compound; space group; case; method; remark; result
the aqueous cleavage of the Si-F bond of Si(OH)2F-F by acid hydrolysis with H3O⁺; -; 3 further explicit waters, etchant at 1 mol/L, an alternative to the lowest path found, associative path; PBE0-D3(BJ)/SMD//B3LYP-D4; "this method missed its lab check; probably too high, as the hydronium must stay beside the bond"; Gibbs energy of activation at 25 °C taken as the largest increase from the reactants or any preceding minimum 89.2 kJ/mol
amorphous SiO2 with 4.1 OH per nm²; -; "dichlorobis(cyclopentadienyl)hafnium adsorbed on a full inhibitor layer of (dimethylamino)trimethylsilane (bound by SiMe3(NMe2) + H* → SiC3H9* + C2H7N; 2.8 per nm²), 1.45 nm² cell"; rev-vdW-DF2//r2SCAN+rVV10; "not checked against measurements; one patch of a glass that a learned potential made; the slab has a lower form"; adsorption energy for molecular (undissociated) adsorption, negative if favourable -0.55 eV
P6₃mc phase of GaN with 2.08% of its gallium atoms replaced by silicon (9.2×10²⁰ cm⁻³); -; periodic array of neutral dopants, at the undoped r2SCAN lattice, no spin-orbit coupling; LAK on r2SCAN geometries; not checked against measurements; εF − εc 1.124 eV
Cl2 on clean amorphous InGaZnO4; -; coverage 0.86 per nm², intact; ωB97M-V//r2SCAN+rVV10; "not checked against measurements; partly dissociated, with a bond stretched by over 18%; one small patch, and a learned potential made the glass; at best metastable, as a reacted form is lower in r2SCAN+rVV10"; adsorption energy, negative when adsorption is favourable -0.59 eV
aqueous reaction H2O2 + [Si(OH)3(OGa(OH)3)]⁻ → [Ga(OH)3(OOH)]⁻ + Si(OH)4; -; undissociated molecules at 1 mol/L in pure water, no explicit solvent; PBE0-D3(BJ)/SMD//B3LYP-D4; checked against only a few measurements; G(products) − G(reactants) at 25 °C 24.1 kJ/mol
Ru; P6_3/mmc; under a constant hydrostatic pressure of 8 GPa, in tension along [0001], other stresses relaxed, stress and strain counted from the hydrostatic state; DFT-r2SCAN; past the first instability in r2SCAN; "volumetric strain at a tensile strain of 10% 6.2 %; volumetric strain at a tensile strain of 12.5% 7.9 %; volumetric strain at a tensile strain of 15% 9.3 %; volumetric strain at a tensile strain of 17.5% 10.7 %; volumetric strain at a tensile strain of 20% 12.1 %; volumetric strain at a tensile strain of 22.5% 13.4 %"
O_i in a-Ga2O3; -; at a site where it rests at charge 0 as a peroxide ion, with O bonded to Ga at 1.95 Å, Ga at 2.01 Å, and O bonded to Ga at 2.02 Å, Ga at 2.13 Å; DFT-HSE06; "a learned potential made the glass; not checked against measurements, and a related check on crystals missed; a single hole may be bound too weakly; one site in one model"; U_eff -1.04 eV
clean (111) surface of aluminum; -; "C atom (in CO; bonded to O, and to Al of the surface) of the adsorbed product of the step Ru(dmbd)(CO)3 → Ru(dmbd)(CO)2* + CO* (dmbd = 2,3-dimethylbutadiene), coverage 0.91 per nm²"; r2SCAN ΔSCF on r2SCAN+rVV10 geometries; "not checked against measurements; the product may have lower forms"; "C 1s core-level shift (work function of the adsorbate-free surface added) with respect to C bound to O and Ru in gaseous Ru(dmbd)(CO)3 -3.21 eV; initial-state part of the C 1s shift (relative to C bonded to O and Ru in gaseous Ru(dmbd)(CO)3, after adding the adsorbate-free surface's work function) 0.30 eV; final-state (screening) part of the C 1s shift (relative to C bonded to O and Ru in gaseous Ru(dmbd)(CO)3, after adding the adsorbate-free surface's work function) -3.51 eV"
Cu; Fm-3m; La substituting for Cu at the unstable stacking fault for 1/2[1-10] slip on (110); RPBE on r2SCAN geometries; "not checked against measurements; the reference site may not be converged"; segregation energy at the site closest to the fault plane (negative = bound) -0.872 eV
amorphous Ta2O5 with 4.7 OH per nm²; -; "reaction C2H5O* → C2H4 + O* + H* at a full inhibitor layer of ethanol (bound by EtOH + OH* → C2H5O* + H2O; 4.7 per nm²), 1.27 nm² cell"; ωB97M-V//r2SCAN+rVV10; "r2SCAN+rVV10 missed its lab check on layers' densities and losses; one patch of a glass that a learned potential made; the slab has a lower form"; "activation energy Ea 2.34 eV; reaction energy with products adsorbed 1.41 eV; ΔEr (gaseous product desorbed) 1.78 eV; desorption energy E_des of the gas-phase product 0.37 eV"
clean (0001) surface of the β polymorph of Si3N4; -; "gain peak (mostly the rock of CH3 bonded to C; the lower in wavenumber of 2 such) in the infrared difference spectrum (after less before, reacting groups only, field normal to the surface, 20 cm-1 line width) of the step Hf(NEtMe)4 → Hf(NEtMe)3* + NEtMe*, 1.5 nm² cell"; r2SCAN+rVV10; "not checked against measurements; the product may have lower forms"; increase in IIR per cell, reported as one line of the same peak amplitude 15 km/mol
o-HfO2; Pca2_1; Sn_i center, in the lowest form on its migration path; DFT-HSE06; "depends on the cell's size; not checked against measurements"; "relaxation volume (charge state +4, electron reservoir at the VBM) 31.4 Å3; trace of the relaxation volume tensor for q = +4, EF at the CBM 37.0 Å3"
amorphous-like RuO2 layer on Ru(0001) with 3.8 surface OH per nm² (modelling Ru's native oxide); -; "HfCl4 adsorbed on a full inhibitor layer of acetic acid (bound by AcOH + OH* → C2H3O2* + H2O; 3.8 per nm²), 1.57 nm² cell"; rev-vdW-DF2//r2SCAN+rVV10; "not checked against measurements; its electronic state is in doubt; one patch of a glass that a learned potential made"; adsorption energy for molecular (undissociated) adsorption, negative if favourable -1.60 eV
D022 HfGa3; -; -; PBEsol + Boltzmann transport; the same calculation in r2SCAN missed its lab check; "EMFP at 295 K, ∥ a (ρλ product / phonon-limited resistivity) 13.2 nm; electron mean free path λ along c at 295 K, from the ρλ product and the phonon-limited resistivity 13.5 nm; λe along a (current-weighted, T = 295 K) 14.0 nm; c-axis electron mean free path at 295 K (current-weighted average) 14.0 nm"
the gas-phase dissociative ionization e⁻ + HfHF2 → HfHF + F⁺ + 2 e⁻; -; -; CCSD(T)//ωB97X-D3(BJ); not checked against measurements; reaction threshold energy from thermochemistry at 0 K 24.29 eV
Y in place of Hf paired with a vacancy of O at the 180° domain wall on (010) in polar orthorhombic (Pca21) HfO2; -; with the tetragonal pattern reversed and the polar layers in register, which is locally Pbca, charge +1, defect at (0, 0, 0) and (0.25, -0.25, -0.25) of the non-polar parent's cell, 3-fold O site, one defect per 53 Å² of wall, wall moving with oxygen staying in its cation tetrahedron; LDA on r2SCAN+rVV10 geometries; "not checked against measurements; uncorrected for its images' field, which can attract the wall"; "energy barrier for the DW to step through the point defect, easy direction of motion 0.428 eV; energy barrier for the DW to step through the point defect, hard direction of motion 0.677 eV; overall energy barrier for the domain wall to pass the defect, easier direction 2.088 eV; Ea for domain-wall motion past the defect (overall, hard direction) 2.184 eV"
diffusion of the Al self-interstitial along the coincidence interface of Al-terminated θ-CuAl2(001) with two sheets of graphene; -; matched at 3:20 surface cells, rotated by 15°, graphene strained by 3.5% and -0.4%; r2SCAN+rVV10; "the same calculation in r2SCAN missed its lab check; an idealized interface; the defect's lowest form includes an antisite, and might come apart"; point-defect segregation energy from bulk CuAl2 (negative if exothermic) -0.51 eV
wurtzite AlN with 16.7% Y on the cation sublattice; -; (0001) film at +1% biaxial strain, one quasi-random Al40Y8N48 cell, uniform polarization reversal through the layered hexagonal structure; DFT-PBEsol; -; half of the polarisation reversal 2P_s along the c-axis 113.5 μC/cm²
AlMe3 on the 2×1-reconstructed Si(100) surface, Br-terminated with one Br on each dimer atom; -; coverage 0.85 per nm², intact; CCSD(T)-corrected RPA+rSE//r2SCAN+rVV10; "not checked against measurements; counts from the monomer, though the vapour can be largely dimers; at best metastable, as a reacted form is lower in r2SCAN+rVV10"; adsorption energy, negative when adsorption is favourable -0.41 eV
aqueous conversion of [Ga(NH3)3(H2O)3]³⁺ (octahedral, singlet) to [Ga(NH3)3(H2O)2]³⁺ (trigonal bipyramidal, singlet); -; balanced by liquid water; r2SCAN-D4/SMD//B3LYP-D4 with no outer waters; not checked against measurements; Gibbs energy change under standard-state conditions at 25 °C 21.5 kJ/mol
Ti_Hf in the Ti3AlC(001)/m-HfO2(001)/Ti3AlC(001) stack; -; 3.0 Å from the electrode's outer plane at interface 1, at a site bonded to 6 O, 7.5×10¹³ per cm²; DFT-HSE06; "one site in one model; includes a false magnetism of the electrode"; "number of electrons the electrode gains from the defect, from Bader analysis -0.21; Bader partial charge of Ti 2.01 e"
gas-phase reaction SiH2Et2 → SiH2Et + Et; -; -; a collision-limit estimate on ωB97M-V//PBE0-D3(BJ); not checked against measurements; "log10 of the upper-bound first-order rate constant (s⁻¹) in the high-pressure limit at 200 °C -20.0; log10 of the upper-bound first-order rate constant (s⁻¹) in the high-pressure limit at 300 °C -12.9; log10 of the upper-bound first-order rate constant (s⁻¹) in the high-pressure limit at 400 °C -8.0"
isolated neutral Cd–W atom pair; -; lowest electronic state found, classical scattering by the repulsive part of the potential, by centre-of-mass energy; scalar-relativistic ωB97M-V; not checked against measurements; "momentum transfer cross-section σmt at a collision energy of 100 eV 5.39 Å²; momentum transfer cross-section σmt at a collision energy of 300 eV 3.46 Å²; momentum transfer cross-section σmt at a collision energy of 1000 eV 2.02 Å²; momentum transfer cross-section σmt at a collision energy of 3000 eV 1.14 Å²"
gaseous Se(NMe2)2; -; name: bis(dimethylamido)selenium; B2GP-PLYP-D3(BJ)//ωB97X-D3(BJ); "not checked against measurements; the ion is at best metastable"; "adiabatic electron affinity (AEA) 0.00 eV; VDE (anion) 1.33 eV"
MoAs2; C2/m; r2SCAN structure, axes b < c < a; DFT-HSE06; -; ρ0λ from the directionally averaged conductivity in the constant-mean-free-path approximation 37.6 ×10⁻¹⁶ Ω m²
Ti replacing In, plus added H, near the interface of an amorphous Al2O3 layer on amorphous In3GaZn2O8; -; 2.3 Å into the amorphous In3GaZn2O8 from interface 1; HISS; "one site in one model; not checked against measurements"; passivation reaction energy at the midgap Fermi level of amorphous In3GaZn2O8, chemical potential set by H2 molecules (negative if exothermic) -1.96 eV
TiN(001)/amorphous ZrO2/TiN(001) with an excess of 5.2 O atoms nm⁻²; -; "Zr atom (bonded to 6 O at 2.07 to 2.24 Å and 1 N at 2.71 Å; 2.7 Å into the amorphous ZrO2 from the electrode's outer plane) in a stack"; PBEsol ΔSCF on r2SCAN geometries; "atoms' shifts narrowly missed their lab check; one small model of the interface; the oxide's binding energies are probably too high"; Zr 3d XPS binding energy difference (solid vs. Fermi level minus gas-phase ZrF4 vs. vacuum level) -8.96 eV
H interstitial in 1:1:2 (In:Ga:Zn) amorphous In-Ga-Zn oxide; -; Fermi level at the conduction band minimum, against ½H2; DFT-HSE06; "a learned potential made the glass; not checked against measurements"; "std. dev. of formation energy over sites, q = +1 0.22 eV; standard deviation of the formation energy over sites in charge state -1 (only hydride configurations counted for charge -1) 0.28 eV"
amorphous In-Ga-Zn-O (In:Ga:Zn = 10:1:1); -; "O atom (bonded to 3 In and 1 Zn; 3.05 Å from the defect) at an O vacancy holding one H (charge -1; as H on metal; the missing O was bonded to 3 In; nearest metals Ga at 1.6 Å, In at 2.1 Å, In at 2.1 Å, In at 2.2 Å and In at 3.9 Å)"; DFT-r2SCAN; "not checked against measurements; a learned potential made the glass; it may ionize in a larger cell; metals trap two of the electrons, and in HSE06 such forms are almost never as stable as charge +1; without the cell's charged background, about 0.2 eV higher per unit of positive charge; with the core hole its sign may differ"; "O 1s BE shift (initial state only) vs. mean O BE of the defect-free film 0.10 eV; defect-induced initial-state shift in the O 1s binding energy of the same atom -0.01 eV"
gaseous Mo(CO)5(CNMe); -; name: pentacarbonyl(methyl isocyanide)molybdenum; r2SCAN-D4//ωB97X-D3(BJ); -; vertical ionization energy 7.91 eV
polar Pca2₁ Hf0.5Zr0.5O2 containing Ca on 3.12% of cation sites together with compensating O-site vacancies on 1.56% of O sites; -; clamped to the polar phase's (001) plane at +3% biaxial strain, in its own lowest orientation, one quasi-random Zr16Hf15CaO63 cell; DFT-PBEsol; not checked against measurements; relative energy (polar Pca2_1 film = 0) -24.0 meV per formula unit
wurtzite AlN; -; H_i center, charge 0, spin 1/2, about C3v symmetry, nucleus: Al with 4 N at 1.89 Å, 3.8 Å from the atom with the most spin, mean of 3 alike; DFT-HSE06; "this charge is never the stable one; the isotropic part lacks core polarization"; "isotropic ²⁷Al HFCC 3.01 MHz; axial hyperfine coupling constant b of ²⁷Al with A∥ = a + 2b 0.58 MHz"